DFT results

IrSnSe(100) slab [P21/c], film thickness 11.8 Å by r2SCAN -> calculated band gap Eg 0.28 eV
SrNiAgGe(100) slab [P4/nmm], film thickness 5.9 Å by PBEsol -> E_vac − EF 2.84 eV
PdPtSe2O6 [P-1] by PBEsol+DMFT -> highest long-lived on-site d-electron moment in the paramagnetic (PM) phase 0.000 μB, largest instantaneous d-shell magnetic moment 0.799 μB
PtPdIn(010) slab [C2/m], film thickness 6.2 Å by HSE06 (remark: doubtful: it includes the strain energy of another functional's geometry) -> surface energy γ 1.40 J/m²
Mg4CuZn(100) slab [I422], film thickness 16.4 Å by r²SCAN+D3(BJ) -> E_vac − EF 3.52 eV
Ta11Nb [Cmmm], (010) surface, 20.9 Å film by rev-vdW-DF2 (remark: doubtful: it includes the strain energy of another functional's geometry) -> surface energy γ 2.69 J/m²
SrScSb [I4/mmm], neutral Sb-on-Sc antisite, 30-atom cell, from the pure elements by MS-PBEl (remark: doubtful: it includes the strain energy of another functional's geometry) -> ΔEf -0.37 eV
Co2WSi2 [I4/mmm] by r2SCAN -> near-Fermi-level density of states (DOS, window half-width ≈ 0.2 eV) 0.663 states/eV per atom
Sc3Si5 [P1], neutral V_{Si} (3-fold site), 32-atom simulation cell by r2SCAN -> mean outward displacement of first-shell atoms from the defect site -0.190 angstrom, largest atomic shift in the host crystal 0.339 angstrom
MnPt4Zn3 [Pmmm] by HSE06 -> cell volume per atom 14.5 Å³/atom
Rb2NaNbOF5 [I4mm] by BEEF-vdW (remark: doubtful: the average over energy may be far from the value at the Fermi level itself, and can even change the other way) -> near-Fermi-level density of states (DOS, window half-width ≈ 0.4 eV) 0.283 states/eV per atom
CoPt3 [Pm-3m], Rh substituting for Co, 1 in 8 by r2SCAN (remark: doubtful) -> near-Fermi-level density of states (DOS, window half-width ≈ 0.4 eV) 0.867 states/eV per atom, spin polarisation near the Fermi level -14.43 %, total magnetic moment per cell 19.82 μB, maximum site-projected spin moment 2.304 μB